{"compound": "CaLuO4Sc", "space_group": "Pmc2_1, no. 26", "method": "r2SCAN", "volume [Å³/atom]": 12.5}